Computed values

We ran r²SCAN on ZrMnNi6 [P4/mmm] and found that its ΔEf is -0.28 eV atom⁻¹. We ran r²SCAN on Sc3CuZn2 [Cmmm] and found that its ρ × λ (worst axis) is 10.8 ×10⁻¹⁶ Ω m². We ran r²SCAN on La2Cu2Al [C2/c] and found that its Cu quadrupolar coupling magnitude is 36.6 MHz, its highest pure quadrupole resonance frequency of copper is 18.5 MHz, its Al-site Vzz is 0.53 ×10²¹ V/m², its asymmetry parameter η of the Al EFG tensor is 0.33, its Al quadrupolar coupling magnitude is 1.87 MHz and its highest pure quadrupole resonance frequency of aluminum is 0.551 MHz. We ran r²SCAN on RbK2NpF6 [P21/c] and found that its electron mass 2° off the ab-plane normal is 0.57 m_0 and its me* perpendicular to that axis is 0.58 m_0. When Sr3GeTe4 [Pmn21] is calculated with r2SCAN+rVV10, the Ge 4s electron count per atom (filled states) is 1.9, the mean energy of the filled germanium 4s states measured from the valence band edge is -6.66 eV, the Ge 4p electron count per atom (filled states) is 2.1, the Te 5s electron count per atom (filled states) is 1.8, the mean energy of the filled tellurium 5s states measured from the valence band edge is -10.00 eV and the Te 5p electron count per atom (filled states) is 5.1. When Hf3CoNi2 [P4/mmm] is calculated with r²SCAN, the Hf 5d PDOS at EF (states/eV/Hf atom) is 0.69, the Co 3d PDOS at EF (states/eV/Co atom) is 0.19 and the Ni 3d PDOS at EF (states/eV/Ni atom) is 0.46. When TiGeSe4 [Cmc21] is calculated with HSE06, the calculated smallest valence-to-conduction band separation at the same k-point is 1.02 eV and the calculated band gap including spin-orbit coupling is 0.92 eV. We ran r2SCAN + SOC on C16H17ClN2O3 [P-1] and found that its spin-splitting energy ΔE (VB) is 0.00 meV, its valence-band spin-splitting strength αv is 0.00 eV Å, its spin-splitting energy ΔE (CB) is 0.00 meV and its linear spin-splitting coefficient of the conduction band is 0.00 eV Å. We ran r²SCAN on Ti2PdSn [P4/mmm] and found that its magnetization M is 0.56 Bohr magnetons per atom. When KBaTaS4 [P21/m] is calculated with r2SCAN+rVV10 shifted to the HSE06 gap, the RI (λ = 589 nm, ⊥ ab plane) is 2.21, the refractive index n along [010] at λ = 589 nm is 2.26 and the refractive index at 589 nm for light polarized along a is 2.29. We ran r2SCAN+U on CaVP4O12 [C2/c] and found that its mean atomic volume is 13.2 A^3/atom. We ran r²SCAN on YNiGa [Pnma] and found that its Ni–Ga nearest-neighbor distance is 2.48 angstrom and its Y–Ni nearest-neighbor distance is 2.85 angstrom. When Ca2Rh4CuSb3 [P-4m2] is calculated with r²SCAN (remark: metallic, and in good metals electrons carry most of the heat), the ratio of bulk modulus to shear modulus is 3.85, the vl is 4.47 km/s, the transverse wave speed cT is 1.96 km/s, the vm is 2.21 km/s, the Debye temperature is 243 K and the minimum lattice thermal conductivity is 0.63 W/(m·K). When PaHTeI [R3m] is calculated with r2SCAN+rVV10, the Pa–H nearest-neighbor distance is 2.34 angstrom, the Pa–Te nearest-neighbor distance is 3.06 angstrom and the H–I nearest-neighbor distance is 3.14 angstrom. We ran r²SCAN on UHO [F-43m] and found that its interband contribution to ε2 at 0.5 eV is 25, its interband contribution to ε2 at 0.75 eV is 21, its interband contribution to ε2 at 1 eV is 16, its interband contribution to ε2 at 1.25 eV is 9.7, its interband contribution to ε2 at 1.5 eV is 6.6 and its interband contribution to ε2 at 2 eV is 3.8. When Zr4Co2N [Fd-3m] is calculated with r²SCAN, the maximum sphere-projected spin moment is 1.32 Bohr magnetons and the min E(other magnetic orders) − min E(altermagnetic orders) is -46 meV per magnetic atom.